First-principles data

4H-silicon carbide (P6$_3$mc, No. 186), O in an interstitial position (O$_\text{i}$), 4H polytype, charge -1, spin 1/2, about Cs symmetry, nucleus: C with 4 Si at 1.86 to 1.87 Å, 1.86 Å from the atom with the most spin, mean of 2 alike by HSE06 hybrid DFT (remark: this charge is never the stable one; probably depends on the cell's size) => carbon-13 contact hyperfine coupling 32.7 MHz, dipolar ¹³C hyperfine coupling constant T (A∥ = a$_{iso}$ + 2T) 0.81 MHz, Voronoi spin population of the atom 0.028 electrons, N$_s$↑ − N$_s$↓ in the atom's PAW sphere 0.004 electrons